1. N vacancy near the amorphous Al2O3/amorphous Si3N4 interface, z = 5.2 Å into a-Si3N4 (z = 0 at interface 2), bonding neighbors: 3 Si: HSE06 (remark: one site in one model; a metastable level; this method missed its lab check) vertical level above valence band of amorphous Si3N4 (charge -1 to -2) 3.88 eV, relaxation energy after the vertical transition (charge -1 to -2) 0.62 eV, vertical level above valence band of amorphous Si3N4 (charge -2 to -1) 2.40 eV, relaxation energy after the vertical transition (charge -2 to -1) 0.86 eV, mass-weighted displacement ΔQ between the charge states (-1/-2) 1.8 amu^½ Å